formula & symmetry & system & theory & remark & theoretical electronic band gap [eV] & measured \\
\hline
Li2Sc2STe3 & C2 & - & DD-r²SCANH & - & 2.99 & - \\
Cu$_2$SnTe$_3$ & Imm2 & (010) biaxial strain, ε$_∥$ = +3%, ε$_⊥$ = 0 & HSE12s & doubtful & 0.30 & - \\
Cs$_2$WO$_4$ & I$\bar{4}$2m & - & WC & - & 4.40 & - \\
TiCoAl & I4mm & -1.5% uniaxial deformation along [001], cell otherwise fixed & HSE06 & - & 0.00 & - \\
Nb$_5$Bi & Cmmm & - & LDA & - & 0.00 & - \\
KCuTe & P6$_3$/mmc & - & MS2 & - & 0.84 & - \\
NiAs-type ScTe & - & -1% (11$\bar{2}$0) biaxial strain & PBEsol & - & 0.00 & - \\
fergusonite LuNbO4 & C2/c & - & r²SCAN+D3(BJ) & - & 4.08 & - \\
CoNi2InSb & P3m1 & - & MS-PBEl & - & 0.00 & - \\
Rb2BeO2 & I4/mmm & on the lattice of K2BeO2 & GW (G₀W₀@HSE06) & - & 5.64 & - \\
Ta$_4$Pt & I4/m & - & HSE12s & - & 0.00 & - \\
ordered Mg$_{0.5}$Zn$_{0.5}$O & P4/mmm & uniaxial strain ∥ [110]: +0.5% & r²SCANh & - & 3.22 & Mg0.5Zn0.5O (alloy): band gap = 4.5 eV (film, metastable solid solution) \\
Ba$_2$S$_3$ & Cmc2$_1$ & - & r2SCAN & - & 2.23 & - \\
wurtz-stannite MgCu$_2$SiSe$_4$ & - & shear strain of +2.25% between the [010] and [100] directions & LDA & - & 0.76 & - \\
BaAg$_2$SiSe$_4$ & I$\bar{4}$2m & - & HSE06 & - & 1.25 & band gap = 1.83 eV (tetragonal) \\
Fe$_3$Ga & Immm & +2% uniaxial deformation along [010], cell otherwise fixed & HSE06 & - & 0.00 & - \\
ScMgAl & Imma & - & MS2 & - & 0.00 & - \\
Te & Pm$\bar{3}$m & under 4.5 GPa pressure & r2SCAN & - & 0.00 & Te (P3121) at ambient pressure: band gap = 0.32 eV (298 K) \\
Hf$_2$TiCN$_2$ & Imm2 & - & HISS & - & 0.00 & - \\
Au2HgSiS3Se & Cm & - & evGW0@PBEsol & - & 1.64 & - \\
B3GaAs4 & P3m1 & - & HSE06 & - & 0.46 & - \\
BaNiCuSi & P6$_3$mc & - & MGGAC & - & 0.00 & - \\
KLi$_2$As & R$\bar{3}$m & keeping the KLi$_2$P lattice & HSE06 & - & 1.03 & - \\
ScIn$_2$AlN$_4$ & R3m & - & evGW0@r²SCAN & - & 2.74 & - \\